{"formula": "AlGaBi2V4O16", "sg": "P1, triclinic", "xc": "r2SCAN meta-GGA", "mixing energy relative to GaBiV2O8 and AlBiV2O8 in the P-1 structure [meV atom⁻¹]": 0.708}